Computed values

## amorphous SiO2 with a surface OH density of 4.1 nm⁻², band of the antisymmetric C-H stretch of CH2 bonded to C and Si (mixed with the C-H stretch of CH2 bonded to two C; one mode per cell) at the reacting site before the step O-H* + O-Si(nPr)Cl2* → (O)2Si(nPr)Cl* + HCl (earlier: Si(nPr)Cl3 binds at O-H and loses Cl as HCl), simulation cell of 1.5 nm²
r2SCAN+rVV10 results
remark: such values missed their lab check in r2SCAN+rVV10; one small patch, and a learned potential made the glass
vibrational frequency in the harmonic approximation: 3043 1/cm
anharmonicity-corrected wavenumber (Morse model): 2913 1/cm
harmonic frequency with H replaced by D: 2251 1/cm